Task: estimate the optB88-vdW//rev-vdW-DF2 result for the elementary step NH3* + O* → NH2* + OH* on Rh(111) (remark: the same calculation in rev-vdW-DF2 missed its lab check; a lower minimum lies just before the saddle).
Answer: activation barrier from the separately adsorbed reactants 1.03 eV